Computed values

## TiN(100) (clean surface), full inhibitor layer of methanethiol (bound by MeSH → CH3S* + ½ H2), 1.78 nm² cell, 6.2 molecules per nm²
r2SCAN+rVV10 results
remark: its electronic state is in doubt
mean length of the S-Ti bonds to the surface: 2.56 Å
mean Bader charge of a molecule's largest adsorbed fragment: -0.50 e
change in the cell's dipole moment from the uninhibited surface (positive if its positive end points outward): -0.81 e Å